DFT results

r2SCAN+rVV10, quasi-harmonic to first order predicts that cubic V$_3$Ga$_2$N in P4$_1$32 has an average linear CTE at room temperature (r2SCAN) of 8.5 10⁻⁶/K, a mean linear CTE (300–1000 K, r2SCAN) of 9.7 10⁻⁶/K, a Grüneisen γ (300 K, r²SCAN) of 1.78 and a (∂P/∂T)_V at room temperature (r2SCAN) of 5.45 MPa/K.

r2SCAN gives tetragonal YZrSn in P4/nmm a B$_0$ of 79 GPa.

r2SCAN+rVV10 predicts that ZnInAlS4 in P21/m has a formation enthalpy of -1.01 eV/atom.

r2SCAN gives perovskite BaSnO$_3$ an electron effective mass for density of states calculations of 0.20 mₑ, a m*$_{DOS}$,h of 6.43 mₑ, a minimum energy separation to the next conduction band for states near the CBM of 3.92 eV, a lightest principal electron mass of 0.20 mₑ, a m*$_e$ along the heaviest axis of 0.20 mₑ and an abs(E$_c$↑ − E$_c$↓) of 0.00 eV. In experiments on BaSnO3 (cubic perovskite, Pm-3m), the electron mass is 0.36 m_e (film, 7.6e+20 carriers per cm³, heavily n-type doped, nonparabolic band).

r2SCAN gives tetragonal CuPbAs in P4/nmm a computed energy gap of 0.00 eV.

HSE06 gives Ga7BN8 in Cm a computed band gap in the presence of spin-orbit coupling of 3.41 eV, a mass density of 5.99 g/cm3 and a decomposition energy (negative if stable) of 141 meV atom⁻¹.

r2SCAN predicts that tetragonal LaCoGeN in P4/nmm has a net spin moment of 0.00 μB/atom.

an optimally tuned hybrid (PBE-based, with a spin-orbit correction) predicts that orthorhombic Ag$_2$GeTeS$_2$ in Imm2 has an excess of the minimum direct energy gap over E$_g$ as predicted by the optimally tuned hybrid of 0.00 eV.